aminated monoclinic HfO2(001), with 3.8 bridging NH2 and 3.8 bridging OH per nm², then modified (NH2 replaced by Br: 0.9 per nm²), recoil ejection of Br from the surface, kick along the outward normal to the Br atom, which has 1 Br-Hf bond to the surface and lies 0.19 Å below the highest atom, 1.06 nm² cell at 0 K / r2SCAN (remark: not checked against measurements) / unrelaxed removal energy of neutral Br (all atoms fixed) 5.04 eV